DFT results

Formula & Symmetry & Functional & Bulk modulus B0 [GPa] \\
\hline
monoclinic HfGe2SiO8 & C2/m, #12 & SevenNet-0+D3(BJ) (machine-learned potential) & 219 \\